Calculated properties

compound & symmetry & case & method & remark & result \\
\hline
m-HfO$_{2}$ & - & In-for-Hf substitution (InHf), charge +1, spin 1, about C1 symmetry, nucleus: O with 2 Hf at 2.07 to 2.10 Å and 1 In at 2.08 Å, 2.77 Å from the atom with the most spin & DFT-HSE06 & a lower, rearranged state exists & a$_{iso}$(¹⁷O) -6.85 MHz; anisotropic part b of the ¹⁷O hyperfine interaction (A∥ = a$_{iso}$ + 2b) -3.15 MHz; ¹⁷O C$_{Q}$ -2.89 MHz; quadrupole asymmetry parameter 0.53; integrated spin magnetization in the atom's Voronoi volume 0.069 electrons; PAW-sphere s spin population of the atom 0.002 electrons \\
an isolated pair of neutral B and Ti atoms & - & lowest electronic state found, relative to the separate atoms & scalar-relativistic Hartree-Fock & not checked against measurements & pair potential V(r) at r = 0.8 Å 59.86 eV; pair potential V(r) at r = 0.9 Å 35.51 eV; pair potential V(r) at r = 1 Å 22.08 eV; pair potential V(r) at r = 1.1 Å 14.37 eV; pair potential V(r) at r = 1.2 Å 9.568 eV; pair potential V(r) at r = 1.3 Å 6.714 eV \\
amorphous Si$_{3}$N$_{4}$ surface with 4.3 NH$_{2}$ nm⁻² and 4.3 NH nm⁻² & - & reaction N-H* + Hf(NMe2)4 → N-Hf(NMe2)3* + HNMe2 (Hf(NMe2)4 = tetrakis(dimethylamido)hafnium) at a full inhibitor layer of acetylacetone (enol) (bound by Hacac + NH2* → C5H7O2* + NH3; 3.4 per nm²), less one molecule per cell,, 1.16 nm² supercell, gas pressure 10 Pa & transition-state theory on HSE06-D3(BJ)//r2SCAN+rVV10 & not checked against measurements; its edge-sharing tetrahedra may be unusually reactive; one patch of a glass that a learned potential made; the slab has a lower form; with estimated vibrations & log10 of the net turnover frequency in s⁻¹ at 150 °C, neglecting competing reactions -23.1; log10 of the net turnover frequency in s⁻¹ at 250 °C, neglecting competing reactions -20.0; log10 of the net turnover frequency in s⁻¹ at 350 °C, neglecting competing reactions -17.8 \\
F-terminated Ge(100)-(2×1) (one F per dimer atom) & - & etch step (*Ge)2(*GeF)GeF + F2(g) → (*Ge)2GeF2 + *GeF2 (F2 breaking the Ge-Ge dimer bond), lateral cell size: 1.28 nm² & r2SCAN+rVV10 & - & zero-point energy correction to the reaction energy relative to the separated reactants 0.06 eV \\
SiO$_{2}$ on (001)-oriented Si (structure model 2) & - & Si dangling bond (backed by three Si, a centre of the Pb family) near the interface, distance from interface 1 into the Si: 1.1 Å & HISS & one site in one model; the same calculation in HSE06 failed its lab check & effective correlation energy U (negative for negative-U behavior), charge state 0 1.32 eV \\
a-In-Ga-O (cation ratio In:Ga = 1:1) & - & O atom (of a hydroxyl; neighbours Ga at 1.88 Å (which has 4 O), Ga at 2.12 Å (5 O), In at 2.39 Å (6 O); H at 0.999 Å; 1.0 Å from the defect) at interstitial H (charge +1; as a hydroxyl; nearest metals Ga at 2.3 Å, Ga at 2.3 Å, Ga at 2.5 Å, Ga at 2.9 Å and In at 3.2 Å), 1 eV broadening, energies calibrated against the measured ZnO peak & LAK with a full core hole on r2SCAN geometries & not checked against measurements; a learned potential made the glass & X-ray absorption cross-section σ at O K-edge peak 1 of 3 0.80 Mb; σ$_{peak}$ (O K-edge, 2nd of 3 peaks) 1.30 Mb; O K-edge XANES peak cross-section (peak 3 of 3) 1.17 Mb \\
CH$_{3}$O(ads) → HCHO(ads) + H(ads) on tetragonal MoSi$_{2}$(110) (Mo/Si termination) & - & - & harmonic transition-state theory on r2SCAN+rVV10//rev-vdW-DF2 & the same calculation in rev-vdW-DF2 missed its lab check on barriers & base-10 logarithm of the forward reaction rate constant in s⁻¹ at 200 °C 1.8; base-10 logarithm of the forward reaction rate constant in s⁻¹ at 300 °C 3.5; base-10 logarithm of the forward reaction rate constant in s⁻¹ at 400 °C 4.7; lg(k$_{rev}$/s⁻¹) at 300 °C, site-normalised, unit coverages 2.4 \\
Rh (fcc) sigma-7 (321)[$\bar{1}$11] symmetric tilt grain boundary with Cu solute & - & one solute per 0.81 nm² of boundary area & DFT-PBEsol & the same calculation in r2SCAN missed its lab check & min E$_{seg}$ vs. substitutional solute in bulk Rh (E$_{seg}$ < 0: segregation favored) -0.26 eV \\
HfO$_{4}$Zr & Pc & Au interstitial defect (Au$_{\mathrm{i}}$), ordered alloy, lowest-energy configuration along the migration path & DFT-r2SCAN & depends on the cell's size; a rival form or path lies close; not checked against measurements & ΔV$_{rel}$ (q = +3, E$_{F}$ = E$_{V}$) 24.5 Å3; relaxation volume of the defect with charge +3, electron chemical potential at the CBM 30.7 Å3 \\
S⁺ + I⁻ ion-pair channel in gas-phase electron–SI collisions & - & - & CCSD(T)//ωB97X-D3(BJ) & not checked against measurements & thermodynamic threshold energy at 0 K 9.41 eV \\
free-standing ZrO$_{2}$ slab (parent phase: tetragonal P42/nmc, orientation: (110), cation layers: 2) & - & Miller indices referred to a 3.6 × 3.6 × 5.2 Å cell, clean surface, symmetry-constrained & one-shot HSE06 on r2SCAN+rVV10 orbitals and geometries & this method missed its lab check; keeps its phase only while its symmetry is held; the k-mesh can miss a band edge & average bulk-referenced IP of the two surfaces 8.22 eV \\
SnO2 (P42/mnm) with Nb on 6.25% of the Sn sites (1.7×10²¹ cm⁻³) & - & periodic array of neutral dopants, at the undoped r2SCAN lattice, no spin-orbit coupling & TASK on r2SCAN geometries & the same calculation in HSE06 missed its lab check; dopant states pin the Fermi level, so the carrier count is an estimate & absorption-edge blueshift of the pristine host in the rigid-band approximation (RBA) at equivalent electron doping 0.340 eV; rigid-band conductivity effective mass of the pure host at the same free-electron density 0.290 m0; unscreened plasma energy E$_{p}$ for an equal density of conduction electrons in the frozen band structure of the undoped crystal 0.701 eV \\
amorphous indium gallium zinc oxide with an atomic ratio of In:Ga:Zn = 2:2:1 & - & O atom (bonded to 2 In and 1 Ga; 3.25 Å from the defect) at interstitial H (charge +1; as a hydroxyl; nearest metals Ga at 2.3 Å, Ga at 2.4 Å, Ga at 2.6 Å, Zn at 2.7 Å and In at 2.7 Å) & DFT-r2SCAN & not checked against measurements; a learned potential made the glass; without the cell's charged background, about 0.2 eV higher per unit of positive charge; with the core hole its sign may differ & initial-state chemical shift of the O 1s binding energy from its mean in the defect-free film -0.57 eV; initial-state oxygen 1s core-electron binding energy minus that of the same atom without the defect -0.07 eV \\
SiI$_{2}$OCH$_{3}$* dissociation to CH$_{3}$O* + SiI$_{2}$* on NbSi$_{2}$(10$\bar{1}$2)-Si & - & - & harmonic transition-state theory on r2SCAN+rVV10//rev-vdW-DF2 & the same calculation in rev-vdW-DF2 missed its lab check on barriers & base-10 logarithm of the forward reaction rate constant in s⁻¹ at 200 °C 9.8; base-10 logarithm of the forward reaction rate constant in s⁻¹ at 300 °C 10.3; base-10 logarithm of the forward reaction rate constant in s⁻¹ at 400 °C 10.6 \\
acid dissociation [Pd(C$_{3}$H$_{4}$N$_{2}$)(H$_{2}$O)$_{3}$]²⁺ ⇌ [Pd(C$_{3}$H$_{4}$N$_{2}$)(OH)(H$_{2}$O)$_{2}$]⁺ + H⁺ in water & - & ligand, in any protonation state: imidazole & PBE0-D3(BJ)/SMD//B3LYP-D4 with 12 explicit outer waters & the same calculation in ωB97M-V/SMD missed its lab check; the method's mean absolute error on like measurements is 2.2 log units; a structure keeps a stray imaginary mode & pKa value at 25 °C 4.2 \\
rock salt PZr & - & single-crystalline, specularity parameter p = 0, average over crystal orientations & PBEsol + a Boltzmann size-effect model & not checked against measurements; its bulk resistivity comes from a calculation that missed its lab check & electrical resistivity as a 5 nm thin film at 295 K 32.5 μΩ cm; electrical resistivity as a 10 nm thin film at 295 K 27.4 μΩ cm; electrical resistivity as a 20 nm thin film at 295 K 25.0 μΩ cm; electrical resistivity as a 50 nm thin film at 295 K 23.7 μΩ cm \\
GaInO$_{4}$Zn & P2/m & vacancy-Al pair (VZn–AlZn), Ga and Zn ordered in rows, charge -1, atom: Al with 5 O at 1.81 to 1.97 Å, part of the defect & DFT-r2SCAN & - & ground-state partial charge on aluminum from Bader analysis 2.51 e \\
the reaction SiHCH3* → CH3* + SiH* on Si-terminated C49-TiSi2(021) (axes a < c < b) & - & - & RPBE//rev-vdW-DF2 & not checked against measurements & reaction energy for separately adsorbed reactants and products -0.31 eV \\
N-vacancy defect near the interface between SiO$_{2}$ and GaN(1$\bar{1}$00) & - & 3.3 Å into the GaN from interface 1, total charge +2, reaction: H in the N vacancy → the vacancy + H on a nearby anion & HISS & one path at one site in one model; not checked against measurements & forward activation energy 2.31 eV; E$_{a}$,rev 1.29 eV; reaction energy (negative = exothermic) 1.02 eV \\
Cu & Fm-3m & Mn on Cu's site & DFT-r2SCAN & - & ΔV$_{rel}$, 216-site supercell 3.6 Å3; nearest defect atom–Cu distance 2.56 Å; net atomic charge of the Mn defect atom from Bader analysis 0.71 e; local magnetic moment of the Mn defect atom, positive when parallel to the cell's total moment 3.88 μB \\
N substituting for O near the a-Al$_{2}$O$_{3}$/a-InGaZnO$_{4}$ interface & - & 2.5 Å into the a-InGaZnO$_{4}$ from interface 1 & DFT-HSE06 & one site in one model; a metastable level; the glass itself may hold the carrier; this method missed its lab check & 0/-1 CTL referenced to the VBM of amorphous InGaZnO$_{4}$ 1.67 eV \\
TiO$_{2}$ in the rutile structure & - & (111) film at +3% biaxial strain, space group Cc, the ideal rutile cell's axes a ≤ b, single domain at 0 K and fixed strain & DFT-PBEsol & the same calculation in r2SCAN+rVV10 missed its lab check; functionals disagree on how polar it is; the cell is polar, so this may be a frozen ferroelectric's response; undoped rutile TiO2 comes out much too soft & smallest principal component of the static permittivity tensor 106; second-largest principal static dielectric constant 115; maximum static dielectric eigenvalue ε$_{max}$ 336 \\
polar Pca2₁ phase of HfO$_{2}$ with 6.25 cat.% Ba and compensating vacancies on 3.12% of O sites & - & (001) layer strained biaxially by +2%, random alloy modelled by a single Hf$_{30}$Ba$_{2}$O$_{62}$ SQS, no domain walls, long axis as 1 and polarization direction as 3, fluorite taken as the nonpolar reference & DFT-PBEsol & not checked against measurements & elastic constant C$_{44}$ 76 GPa; elastic constant C$_{55}$ 53 GPa; elastic constant C$_{66}$ 77 GPa \\
isolated neutral Sr–Xe diatomic system & - & pair energy minus the sum of the isolated-atom energies, lowest state found & scalar-relativistic CCSD(T) & not checked against measurements & pair potential V(r) at r = 4 Å 0.076 eV; pair potential V(r) at r = 4.4 Å 0.021 eV \\